Simulation summary

With r2SCAN+rVV10 with HSE06 band edges, we obtain for a Si2N2O(110) (Cmc21)/Sb2TeSe2(0001) (R3m) heterostructure an E_v(film) - E_v(substrate) of -1.55 eV and an E_c(film) - E_c(substrate) of 4.60 eV. With r2SCAN+rVV10 with HSE06 band edges, we obtain for an AlAs(110) (F-43m)/CaI2(0001) (P-3m1) heterostructure an E_v(film) - E_v(substrate) of 1.35 eV and an E_c(film) - E_c(substrate) of -0.953 eV.